According to PBEsol ΔSCF on r2SCAN+rVV10 geometries, a C atom (bonded to H, 2 C and Mg; one of 6 alike) of intact adsorbed MgCp2 on am-SiO2 with a surface OH concentration of 4.1 per nm² (coverage 0.69 per nm²) (remark: not checked against measurements; one small patch, and a learned potential made the glass; the surface is metastable, as it has a lower form; partly dissociated, with a bond stretched by over 18%) has a chemical shift of the C 1s binding energy against C with H, 2 C and Mg neighbours in magnesocene vapour of -0.84 eV.
According to PBEsol ΔSCF on r2SCAN+rVV10 geometries, a C atom (bonded to 2 H, O and C) of intact adsorbed EtOH on fluorinated monoclinic HfO2(001), with 7.6 bridging F per nm² (coverage 0.95 per nm²) (remark: not checked against measurements; one of several forms of this termination; the surface is metastable, as it has a lower form) has a C 1s CLS relative to the free EtOH molecule, C bound to 2 H, O and C of -0.05 eV.
At the r2SCAN ΔSCF on r2SCAN+rVV10 geometries level, a C atom (bonded to H and 3 F) of intact adsorbed CHF3 on hydroxylated monoclinic ZrO2(-111), with 4.5 bridging OH per nm² (coverage 0.75 per nm²) (remark: not checked against measurements; less sure, as electrons probably drifted into a level that the hole pulls down) shows an EB(C 1s) − EB(C 1s of gaseous CHF3, site bonded to H and 3 F) of -1.49 eV and a final-state relaxation contribution to the C 1s core-level binding-energy shift vs. gaseous CHF3 (C bonded to H and 3 F) of -1.54 eV.
According to HSE06 ΔSCF on r2SCAN+rVV10 geometries, a C atom (in C4H10Ga; bonded to 2 H, C and Ga; one of 2 alike) of the adsorbed product of the step O-H* + GaEt3 → O-GaEt2* + C2H6 on hydroxylated α-Al2O3(0001), with 15.3 bridging OH per nm² (coverage 0.73 per nm²) (remark: not checked against measurements; the product may have lower forms) has a C 1s chemical shift relative to C bonded to 2 H, C and Ga in gas-phase Ga(C2H5)3 of -1.33 eV.